{"compound": "near-interface V_Ga, fully strained (pseudomorphic) Al0.25Ga0.75N on GaN(0001)", "system": "1.0 Å from interface 2 into the Al0.25Ga0.75N facing the N-polar (000-1) face of GaN, bonded to 4 N", "method": "HISS", "remark": "one site in one model; a metastable level in HSE06; a broken-symmetry spin state; the same calculation in HSE06 missed its lab check", "transition level above valence band of GaN (+1/0) [eV]": 1.39}
{"compound": "a Ga vacancy near the interface of Al2O3 on GaN(0001)", "system": "0.8 Å into the GaN from interface 1, the Ga face, (0001), of GaN against Al2O3", "method": "DFT-r2SCAN", "remark": "one site in one model; includes a wider rearrangement of the stack; the same calculation in HSE06 missed its lab check", "transition level above valence band of GaN (-2/-3) [eV]": 1.67}
{"compound": "a Ga dangling bond (backed by three N) with added O near the interface of Al2SiO5 on GaN(0001)", "system": "0.8 Å into the GaN from interface 1, the Ga face, (0001), of GaN against Al2SiO5", "method": "HISS", "remark": "one site in one model; a lower structure may be missing; the passivant also bonds to other atoms; includes a wider rearrangement of the stack; the same calculation in HSE06 missed its lab check", "transition level above valence band of GaN (+1/0) [eV]": 0.52, "transition level above valence band of GaN (0/-1) [eV]": 1.11}
{"compound": "N vacancy near the interface of a SiO2 layer on the polar faces of GaN", "system": "in GaN, 3.2 Å from interface 2 (GaN (000-1), N face, against SiO2), 4 Ga neighbours", "method": "TASK", "remark": "one site in one model; a metastable level in HSE06; the same calculation in HSE06 missed its lab check", "transition level above valence band of GaN (+1/0) [eV]": 2.59, "transition level above valence band of GaN (0/-1) [eV]": 2.47}
{"compound": "an N vacancy with added 2 F near the interface of Si3N4 on the polar faces of GaN", "system": "1.4 Å into the amorphous Si3N4 from interface 2, the N face, (000-1), of GaN against Si3N4", "method": "HISS", "remark": "one site in one model; the same calculation in HSE06 missed its lab check", "transition level above valence band of GaN (+2/+1) [eV]": 1.19, "transition level above valence band of GaN (+1/-1) [eV]": 2.46}
{"compound": "O vacancy close to the GaN(0001)/HfO2 interface", "system": "interface 2, GaN (000-1) (N face)/amorphous HfO2, d = 1.5 Å into the HfO2, site bonded to 3 Hf atoms", "method": "TASK", "remark": "one site in one model; one charge is only metastable; the glass itself may hold the carrier; the defect moves or rebonds away from this site; the same calculation in HSE06 missed its lab check", "transition level above valence band of GaN (0/-1) [eV]": 3.62}
{"compound": "H interstitial near the interface of fully strained Al0.5Ga0.5N on GaN(0001)", "system": "5.3 Å into GaN, measured from its Ga-face (0001) junction with Al0.5Ga0.5N (interface 1), N coordination 1 at defect charge +1, Ga coordination 3 at defect charge -1", "method": "TASK", "remark": "one site in one model; its depth differs with its charge; the same calculation in HSE06 missed its lab check", "transition level above valence band of GaN (+1/-1) [eV]": 2.48}